formula  symmetry  theory  remark  energy relative to the P63mc structure [meV/atom]
rock-salt GaN  Fm$\bar{3}$m, No. 225  LDA  doubtful: it includes the strain energy of another functional's geometry  156.8